First-principles data

Mg$_{2}$ZnO$_{3}$ (space group No. 187), (0001) in-plane biaxial strain of +1% / r²SCAN / volume: 11 A^3/atom
In$_{2}$SeS (space group No. 164), (0001) in-plane biaxial strain of -1.5% / PBE+D3(BJ) / volume: 27 A^3/atom